rhombohedral perovskite cesium germanium chloride (11-20), 11.6 Å thick layer by HSE06@PBE => ionization energy 6.23 eV
Mo3NbSe8 (Imm2), bismuth at the molybdenum position (site 2 of 2), 1-in-6 replacement by optB88-vdW (remark: doubtful: it includes the strain energy of another functional's geometry) => substitution energy 3.87 eV
AlInSb2 (Cm), neutral antimony vacancy defect (site 2 of 6), 36-atom simulation cell by PBEsol => mean outward shift of the defect site's first shell of neighbours -0.392 Å, largest shift of a host atom 1.343 Å
W2S3Te (Pmc21), ultrathin sheet, 2 ML by vdW-DF-C09 => theoretical band gap 0.64 eV